* Ga2ZnSe2Te2 in No. 5: GGA-PBEsol avg. NN distance at the Ga site (4 neighbors) 2.530 Å